According to PBE0-D3(BJ)//ωB97X-D3(BJ), gaseous MoBr4 (name: molybdenum tetrabromide) (remark: not checked against measurements) has an ionisation energy (vertical) of 8.50 eV, an IE_ad of 8.41 eV, an E(neutral) − E(anion) with both at the neutral equilibrium geometry of 2.14 eV, an EA_ad of 2.80 eV and an anion VDE of 3.37 eV.

At the CCSD(T)//ωB97X-D3(BJ) level, gaseous HfI3 (name: hafnium triiodide) (remark: not checked against measurements) shows an ionisation energy (vertical) of 7.31 eV and an IE_ad of 7.27 eV.

According to B2GP-PLYP-D3(BJ)//ωB97X-D3(BJ), gaseous Hf(GeH3)Cl3 (name: trichloro(germyl)hafnium) (remark: not checked against measurements) has an ionisation energy (vertical) of 9.66 eV, an IE_ad of 8.93 eV, an E(neutral) − E(anion) with both at the neutral equilibrium geometry of 0.89 eV, an EA_ad of 1.28 eV and an anion VDE of 2.02 eV.

At the r²SCAN-D4//ωB97X-D3(BJ) level, gaseous iPrCp (name: isopropylcyclopentadienyl radical) (remark: not checked against measurements) shows an ionisation energy (vertical) of 7.80 eV, an adiabatic IP (cation undergoes rearrangement) of 7.05 eV, an E(neutral) − E(anion) with both at the neutral equilibrium geometry of 1.41 eV and an anion VDE of 1.81 eV.

At the B2GP-PLYP-D3(BJ)//ωB97X-D3(BJ) level, gaseous SiF3(NHtBu) (name: (tert-butylamino)trifluorosilane) (remark: not checked against measurements) shows an ionisation energy (vertical) of 9.85 eV and an IE_ad of 9.21 eV.

According to ωB97M-V//ωB97X-D3(BJ), gaseous Ir(C5Me5) (name: (pentamethylcyclopentadienyl)iridium) (remark: not checked against measurements; a ground state's spin is unsure) has an ionisation energy (vertical) of 5.78 eV, an IE_ad of 5.66 eV, an E(neutral) − E(anion) with both at the neutral equilibrium geometry of 0.74 eV and an EA_ad of 0.89 eV.

According to PBE0-D3(BJ)//ωB97X-D3(BJ), gaseous OsO2 (name: osmium dioxide) has an ionisation energy (vertical) of 10.29 eV.

At the r²SCAN-D4//ωB97X-D3(BJ) level, gaseous WCl4 (name: tungsten tetrachloride) (remark: not checked against measurements) shows an ionisation energy (vertical) of 8.20 eV, an IE_ad of 7.96 eV, an E(neutral) − E(anion) with both at the neutral equilibrium geometry of 1.40 eV, an EA_ad of 1.97 eV and an anion VDE of 2.60 eV.

At the B2GP-PLYP-D3(BJ)//ωB97X-D3(BJ) level, gaseous Mg(CF3)2 (name: bis(trifluoromethyl)magnesium) (remark: not checked against measurements) shows an ionisation energy (vertical) of 10.63 eV, an adiabatic IP (cation undergoes rearrangement) of 9.32 eV, an E(neutral) − E(anion) with both at the neutral equilibrium geometry of 0.37 eV, an EA_ad of 1.40 eV and an anion VDE of 2.15 eV.

According to CCSD(T)//ωB97X-D3(BJ), gaseous MoO2(NH2) (name: amidodioxomolybdenum) (remark: not checked against measurements) has an ionisation energy (vertical) of 8.69 eV, an IE_ad of 8.46 eV, an E(neutral) − E(anion) with both at the neutral equilibrium geometry of 1.45 eV, an EA_ad of 1.69 eV and an anion VDE of 1.66 eV.

According to ωB97M-V//ωB97X-D3(BJ), gaseous ZnHBr (name: bromohydridozinc) (remark: not checked against measurements) has an ionisation energy (vertical) of 10.63 eV, an IE_ad of 10.45 eV, an EA_ad of 0.35 eV and an anion VDE of 1.42 eV.

According to B2GP-PLYP-D3(BJ)//ωB97X-D3(BJ), gaseous Zn(OiPr)2 (name: diisopropoxozinc) (remark: not checked against measurements) has an ionisation energy (vertical) of 9.56 eV, an IE_ad of 9.12 eV, an EA_ad of 0.39 eV and an anion VDE of 1.72 eV.